First-principles data

According to DFT-PBEsol, F at an asymmetric GB (Σ75, 52.2°, (3 -4 0)/(2 -11 10)) in NiAl (CsCl prototype) (lowest-energy decoration found, 3.25 solute atoms per nm²) (remark: not checked against measurements; the solute changed the boundary's structure; counted from an added atom in the bulk, though it's lower there on a host's site; a lower structure may exist) has a segregation energy from an interstitial site in bulk NiAl (negative if bound) (mean per solute atom) of -3.32 eV.